Computed values

Co3Pt2Al (110) surface in P4/mmm, 7.6-Å-thick slab by PBEsol+DMFT => largest persistent d-electron local moment in the paramagnet 1.875 μB, largest instantaneous d-electron local moment 2.005 μB